r²SCAN gives orthorhombic Sc₇Cu₂Te₂ (space group Imm2) a mean Bader charge on scandium atoms of 1.27 e, a mean Bader charge on copper atoms of -2.71 e and a mean Bader charge on tellurium atoms of -1.72 e.